HSE06 hybrid DFT run on Ga4PAs2Sb (I-4), -1% uniaxial strain along [110] finished: cell volume per atom = 23.5 Å^3/atom
DFT (PBEsol) run on orthorhombic Pb2OFBr (Cmme) finished: cell volume per atom = 21.4 Å^3/atom
DFT (PBEsol) run on tetragonal NiGaGe (P4/nmm) finished: cell volume per atom = 14.4 Å^3/atom
PET-OMat-S (machine-learned potential) run on Ti3Ni3GeSi2 (P-62m) finished: cell volume per atom = 13.5 Å^3/atom
DFT (PBEsol) run on orthorhombic ordered Ga0.4Al0.6N (Imm2) finished: cell volume per atom = 10.8 Å^3/atom
DFT (PBEsol) run on trigonal TiMo2SiC4 (P3m1) finished: cell volume per atom = 12.1 Å^3/atom
SG4 run on Nb4ZnC2S (P-6m2) finished: cell volume per atom = 13.7 Å^3/atom
r2SCAN+SOC run on La3SbBiAs (C2/c), at 1 GPa finished: cell volume per atom = 33.3 Å^3/atom